Calculated properties

Formula & Symmetry & Case & Functional & Result \\
\hline
L21 FeCo2Ga & - & at 1.5 GPa & PBEsol+DMFT & largest lasting magnetic moment of any d shell in the paramagnetic regime 2.586 μB; max. instantaneous d moment 2.790 μB \\
orthorhombic Y3Sb2Se & Immm & - & PBEsol & DOS within ~0.2 eV of EF 0.298 states/eV per atom; modulus of rigidity (Hill average) 41.94 GPa; Young's modulus E in the Hill approximation 105.1 GPa; ν_VRH 0.253; vL (polycrystal) 4.566 km s⁻¹; polycrystalline transverse sound velocity 2.626 km s⁻¹ \\
tetragonal HfMn2As2 & I4/mmm & - & PBEsol & lowest optical phonon frequency at Γ (imaginary shown as negative) 72.61 cm⁻¹ \\
triclinic C5H4P2O3Se2 & P-1 & at 2 GPa & DD-RSH-CAM & computed energy gap 3.1 eV \\